{"formula": "one Re atom on free-standing monolayer 1T-HfSe2 with one Se vacancy in the upper face", "case": "at the transition state for passing through", "xc": "r²SCAN+rVV10", "structural deformation energy of the sheet [eV]": 3.99}
{"formula": "amorphous In-Zn oxide (In:Zn = 1:2)", "case": "O atom (bonded to 1 In and 2 Zn; 3.78 Å from the defect) at two interstitial H from a split H2 (charge 0; as one H on metal and a hydroxyl; the metals nearest to either H are Zn at 1.6 Å, Zn at 2.4 Å, Zn at 2.4 Å, Zn at 2.5 Å and In at 2.6 Å)", "xc": "HSE06 on r²SCAN geometries", "remark": "such values missed their lab check; a learned potential made the glass", "¹⁷O quadrupole coupling C_Q (eQV_zz/h) [MHz]": 4.77}
{"formula": "reaction cyclo[C(CH2CH3)CH2CH2CHCH]* → EtCpH* + H* on Rh(100)", "case": "EtCpH: 1-ethylcyclopentadiene", "xc": "RPBE//rev-vdW-DF2", "E_TS − E_IS, with the adsorbed reactant as initial state [eV]": 0.30}
{"formula": "the gas-phase reaction W(CO)5(NH3) → W(CO)5 + NH3", "xc": "a collision-limit estimate on ωB97M(2)//PBE0-D3(BJ)", "remark": "not checked against measurements", "maximum possible log10 k∞ at 200 °C, k∞ in s⁻¹": 1.4, "maximum possible log10 k∞ at 300 °C, k∞ in s⁻¹": 4.1, "maximum possible log10 k∞ at 400 °C, k∞ in s⁻¹": 6.0}
{"formula": "amorphous InGaZnO4 of low density (4.75 g/cm³)", "case": "Ga atom (with a share of the trapped electrons; neighbours O at 1.85, 1.97, 2.06 and 2.27 Å; nearest metal Zn at 2.74 Å; 1.43 Å from the defect) at an O vacancy (charge 0; the missing O was bonded to 2 In and 1 Ga; nearest metals Ga at 1.4 Å, In at 2.0 Å, In at 2.0 Å, Ga at 3.1 Å and Zn at 3.1 Å)", "xc": "r2SCAN", "remark": "not checked against measurements; a learned potential made the glass; with the core hole its sign may differ", "initial-state Ga 1s core-level binding energy shift relative to the Ga average in the defect-free film [eV]": 0.03, "initial-state ΔBE(Ga 1s) vs. the same atom without the defect [eV]": 0.06}
{"formula": "(0001) face of bare titanium", "case": "ordered monolayer of the thiol C18H38S (R-SH → RS* + ½ H2, R = octadecyl)", "xc": "rev-vdW-DF2", "remark": "not checked against measurements; r2SCAN+rVV10's magnetism here may be an artefact; a small difference, which magnifies errors; at one density or more, without spin, though the layer may be magnetic", "energy change per molecule added on taking the packing density from 3.85 to 4.49 per nm² (negative if energy is released) [eV]": -3.4, "energy change per molecule added on taking the packing density from 4.49 to 5.39 per nm² (negative if energy is released) [eV]": -4.5}
{"formula": "CuAu-I ordered InGaAs2", "sg": "P-4m2", "case": "Cr on Ga's site, net spin 3 μB at charge 0 and 4 μB at charge -1", "xc": "HSE06 + one-dimensional multiphonon theory", "remark": "other routes probably dominate; such values missed their lab check badly, and real capture can be far faster", "direct MPE electron capture cross section at 300 K (initial charge 0) [cm²]": 1.8e-22, "direct MPE electron capture cross section at 150 K (initial charge 0) [cm²]": 2.1e-22, "direct MPE electron capture cross section at 450 K (initial charge 0) [cm²]": 1.5e-22, "nonradiative electron capture coefficient at 300 K, direct multiphonon emission, for a center initially in charge state 0 [cm³/s]": 1.1e-14, "thermal activation energy of σ_n near 300 K, electron capture at q = 0 [eV]": -0.01}
{"formula": "aluminium nitride", "case": "Sc_Al-B_Al associate, charge +1, spin 1/2, about Cs symmetry, nucleus: Al with 4 N at 1.87 to 1.93 Å, 1.93 Å from the atom with the most spin", "xc": "PBEsol on HSE06 geometries", "²⁷Al quadrupolar coupling constant [MHz]": 5.53, "Voronoi spin population of the atom [electrons]": 0.002}
{"formula": "hydroxylated monoclinic HfO2(001), with 7.6 bridging OH per nm²", "case": "ordered monolayer of the aminosilane C10H17NSi (O-H* + R-SiMe2(NMe2) → O-SiMe2R* + HNMe2, R = phenyl), 2.53 molecules per nm², 2 per cell", "xc": "optB88-vdW on rev-vdW-DF2 geometries", "remark": "not checked against measurements", "per-molecule reaction energy ΔE_r (from the uncoated surface and gaseous reactant, ΔE_r < 0 favorable) [eV]": -1.15}
{"formula": "theta-aluminum(III) oxide", "sg": "No. 12", "case": "H_i-N_O associate, charge +1, spin 1/2, on the O site with 3 Al at a mean 1.79 Å, about C1 symmetry, nucleus: Al with 3 O at 1.72 to 1.85 Å and 1 N at 1.82 Å, 1.82 Å from the atom with the most spin", "xc": "DD-PBE0 on HSE06 geometries", "remark": "this charge is never the stable one", "²⁷Al quadrupolar coupling constant [MHz]": 13.4, "Voronoi spin population of the atom [electrons]": 0.005}
{"formula": "gaseous Si(OMe)3(dmae)", "case": "name: (2-dimethylaminoethoxy)trimethoxysilane", "xc": "binary-encounter-Bethe (BEB) theory on G0W0 levels//ωB97X-D3(BJ)", "remark": "not checked against measurements", "electron-impact ionisation rate coefficient for Maxwellian electrons at kT = 2 eV [m³/s]": 6.8e-16, "electron-impact ionisation rate coefficient for Maxwellian electrons at kT = 3 eV [m³/s]": 5.6e-15, "electron-impact ionisation rate coefficient for Maxwellian electrons at kT = 5 eV [m³/s]": 3.8e-14, "electron-impact ionisation rate coefficient for Maxwellian electrons at kT = 10 eV [m³/s]": 2.1e-13}
{"formula": "elemental silicon", "case": "Se_Si-Pt_Si associate, charge +1, spin 1/2, about C1 symmetry, nucleus: Si with 4 Si at 2.35 to 2.36 Å, 5.93 Å from the atom with the most spin", "xc": "HSE06", "remark": "sensitive to the k-mesh; the isotropic part lacks core polarization", "isotropic ²⁹Si hyperfine parameter A_iso [MHz]": -28.0, "anisotropic ²⁹Si hyperfine constant b (A∥ = a + 2b) [MHz]": -4.59}